Computed values

DD-PBE0 on HSE06 geometries predicts that a beryllium-vacancy complex in diamond (carbon) (charge +1, spin 1/2, about Cs symmetry, nucleus: C with 4 C at 1.52 to 1.56 Å, 3.99 Å from the atom with the most spin, mean of 4 alike) (remark: may not be the lowest state of this charge) has a carbon-13 contact hyperfine coupling of 12.1 MHz, a ¹³C anisotropic hyperfine parameter b (A∥ = a + 2b) of 1.89 MHz and an atomic spin population (Voronoi partitioning) of 0.015 electrons.
HSE06 gives Mg on Si's site next to interstitial O in 4H-SiC (P63mc) (4H polytype, charge -1, spin 1/2, on the quasi-cubic site of Si, about Cs symmetry, nucleus: C with 1 O at 1.35 Å, 2 Si at 1.81 Å and 1 Mg at 2.34 Å, with the most spin) a carbon-13 contact hyperfine coupling of 76.3 MHz, a ¹³C anisotropic hyperfine parameter b (A∥ = a + 2b) of 65.6 MHz, an atomic spin population (Voronoi partitioning) of 0.650 electrons, a site-projected net spin of s character (PAW sphere) of 0.022 electrons and a Np↑ − Np↓ in the atom's PAW sphere of 0.349 electrons.